Simulation summary

DFT (r2SCAN) run on amorphous In-Ga oxide (In:Ga = 1:1), O atom (bonded to 3 In; 3.49 Å from the defect) at interstitial H (charge +1; as a hydroxyl; nearest metals Ga at 2.4 Å, In at 2.6 Å, In at 2.6 Å, In at 2.9 Å and In at 3.2 Å) (remark: not checked against measurements; a learned potential made the glass; without the cell's charged background, about 0.2 eV higher per unit of positive charge; with the core hole its sign may differ) finished: O 1s binding energy shift without final-state effects, relative to the O average in the defect-free film = -0.03 eV, initial-state ΔBE(O 1s) vs. the same atom without the defect = 0.02 eV